crystal  space group  case  theory  remark  result
TaFeTe2  Cm, no. 8  -  HSE06  -  theoretical minimum vertical gap between the valence and conduction bands 0.24 eV
ZnAgZr  C2/m, no. 12  -  r2SCAN  -  interband contribution to ε_2 at 3 eV 12; interband contribution to ε_2 at 5 eV 7.2
ordered ScSe0.8S0.2  Immm, no. 71  -  r2SCAN  metallic, and in good metals electrons carry most of the heat  ratio of bulk modulus to shear modulus 1.93; longitudinal speed of sound 5.66 km s⁻¹; shear sound velocity 3.13 km s⁻¹; v_m 3.49 km s⁻¹; θ_D 384 K; κ_min 0.91 W m⁻¹ K⁻¹
Sn4Ni2La3  C2/m, no. 12  119Sn Mössbauer spectrum  r2SCAN  -  average Mössbauer isomer shift (IS) referenced to CaSnO3 or SnO2 1.94 mm/s